HSE06 hybrid DFT predicts that Ag2CdSiSe2S2 (C2, #5) has a calculated E_gap of 1.77 eV.